{"formula": "TaNi2", "sg": "Cmmm", "case": "on the lattice of TaRh2", "xc": "PET-OMat-S (machine-learned potential)", "lowest q = 0 optical phonon frequency ν_opt (minus sign if imaginary) [cm⁻¹]": 58.27}